Task: estimate the optB88-vdW result for neutral copper on the tin site in SnCuPd2 (P4/mmm, No. 123) (32-atom supercell, elemental reference states) (remark: doubtful: it includes the strain energy of another functional's geometry).
Answer: ΔEf 0.11 eV

Task: estimate the r²SCAN result for In2Pd8La (P-1, No. 2).
Answer: DOS within ~0.4 eV of EF 0.397 states/eV per atom

Q: What does r2SCAN+SOC give for Cu substituting for Rh in V4Rh4Co (I4/mmm) (1 in 12)?
A: The DOS within ~0.4 eV of EF is 1.037 states/eV per atom.

Task: estimate the HSE06 result for Au2ZnMgRb2Te4 (C222, No. 21).
Answer: formation enthalpy -0.77 eV per atom

Q: What does HSE06 give for Al2ZnBa2(0 1 0) (Immm, No. 71) (6.8-Å-thick slab) (remark: doubtful: it includes the strain energy of another functional's geometry)?
A: The surface energy γ is 0.65 J/m^2.

Task: estimate the PBEsol result for AlBN2(11-20) (R3m, No. 160) (5.7-Å-thick slab).
Answer: electron affinity χ 2.71 eV

Q: What does B1WC give for germanium disulfide (P42/nmc, No. 137)?
A: The calculated width of the largest electronic gap close to EF is 2.281 eV and the calculated gap between the highest occupied and lowest unoccupied levels is 2.281 eV.
Experimentally, GeS2 (amorphous) has an optical gap of 3.2 eV (298 K, approximate).

Task: estimate the MACE-MPA-0 (machine-learned potential) result for chlorine incorporated on the sulfur sublattice (site 1 of 3) in CdCu2SiS4 (Pmn21, No. 31) (1/16 substitution).
Answer: substitution energy 0.18 eV

Task: estimate the LDA result for a neutral manganese vacancy defect in MnSe2O5 (C2/c, No. 15) (calculated in a cell of 32 atoms).
Answer: calculated width of the largest electronic gap close to EF 0.554 eV and calculated gap between the highest occupied and lowest unoccupied levels 0.554 eV

Q: What does HSE06 give for Ga6CrLa2(1 1 0) (Fm-3m, No. 225) (6.3-Å-thick slab) (remark: not the ground state)?
A: The DOS within ~0.2 eV of EF is 0.388 states/eV per atom, the spin polarization near the Fermi level is 1.66 % and the highest spin moment of any atom is 3.974 Bohr magnetons.

Task: estimate the HSE06 result for Mg3Y3AuAgCu (P3).
Answer: DOS within ~0.4 eV of EF 0.663 states/eV per atom

Task: estimate the HISS result for AlZn2Y3Mg3(10-10) (P-62m, No. 189) (13.1-Å-thick slab).
Answer: calculated electronic band gap 0.00 eV

Task: estimate the PET-MAD-S 1.6 (machine-learned potential) result for PtRh2V3 (P4/mmm, No. 123) (remark: without LO-TO splitting).
Answer: ω_max(Γ) 275 cm-1

Q: What does SOGGA give for the (11-20) surface of NiAuSn6 (R-3) (12.7 Å film) (remark: doubtful: it includes the strain energy of another functional's geometry)?
A: The surface energy γ is 0.71 J/m^2.

Task: estimate the SevenNet-l3i5 (machine-learned potential) result for a neutral iridium vacancy defect in iridium monoboride (P63/mmc, No. 194) (Ir-rich limit, 32-atom supercell) (remark: doubtful: it relaxed to a cell whose proportions differ from the given one's by over 8%).
Answer: ΔEf -0.82 eV

Task: estimate the r²SCAN result for MoW4TaN6 (P3m1, No. 156).
Answer: DOS within ~0.4 eV of EF 0.645 states/eV per atom

Task: estimate the r²SCAN result for In3AgAu2Ca3(10-10) (P-62m, No. 189) (20.5-Å-thick slab).
Answer: average distance from each atom to its closest neighbor 2.942 Å, film thickness (nucleus to nucleus) 19.11 Å and smallest interatomic separation 2.856 Å

Task: estimate the r²SCAN result for Zn3Hg2Te5(1 0 0) (I-4m2, No. 119) (6.6-Å-thick slab).
Answer: electron affinity χ 3.82 eV

Task: estimate the HSE06 result for the (010) surface of Au2GeBi2 (P-1) (12.0 Å film).
Answer: E_vac − EF 4.09 eV

Q: What does PET-OMat-S (machine-learned potential) give for Zn2Ca2AsPH2 (Cm, No. 8)?
A: The formation enthalpy is -0.69 eV per atom.

Task: estimate the PBEsol result for molybdenum incorporated on the zirconium sublattice (3-fold site) in Zr3GeN2 (P63/mmc, No. 194) (1/18 substitution).
Answer: DOS within ~0.4 eV of EF 0.353 states/eV per atom

Task: estimate the PBEsol result for MgPt5Al2 (I4/mmm).
Answer: compression modulus 201 GPa

Q: What does PBEsol give for Pb substituting for W in WB (C2/c) (1 in 14)?
A: The DOS within ~0.4 eV of EF is 0.406 states/eV per atom.

Task: estimate the r²SCAN result for Tl2CaBr4(0 0 1) (C2/m, No. 12) (15.8-Å-thick slab).
Answer: electron affinity χ 2.48 eV

Q: What does AM05 give for Cr5W (C2/m, No. 12)?
A: The DOS within ~0.2 eV of EF is 0.682 states/eV per atom.

Task: estimate the HSEsol result for AlAu8(1 0 1) (I4/mmm, No. 139) (7.2-Å-thick slab).
Answer: calculated electronic band gap 0.00 eV

Task: estimate the r²SCAN result for a neutral selenium vacancy defect in a sheet of TaSSe (calculated in a cell of 36 atoms).
Answer: out-of-plane distance between the outermost atoms 3.321 Å, average nearest-neighbor outward relaxation at the defect site 0.399 Å and largest displacement magnitude among host-lattice atoms 0.991 Å

Task: estimate the vdW-DF-cx result for the (100) surface of Ti3Zr2C2N3 (C2/m) (9.0 Å film).
Answer: calculated electronic band gap 0.00 eV

Task: estimate the revTPSS result for CdSbO3 (R3, No. 146) (remark: doubtful: it includes the strain energy of another functional's geometry).
Answer: formation enthalpy -1.25 eV per atom

Task: estimate the MN15-L result for a neutral N interstitial in PdAl5 (I4/mcm) (48-atom cell).
Answer: DOS within ~0.4 eV of EF 0.246 states/eV per atom

Q: What does HSE06 give for gallium incorporated on the aluminum sublattice (next to 3 C) in Al6C3N2 (R-3m, No. 166) (1/24 substitution)?
A: The calculated width of the largest electronic gap close to EF is 0.329 eV and the calculated gap between the highest occupied and lowest unoccupied levels is 0.329 eV.

Task: estimate the GAM result for RhCo3Ir2 (Pmm2, No. 25).
Answer: calculated electronic band gap 0.00 eV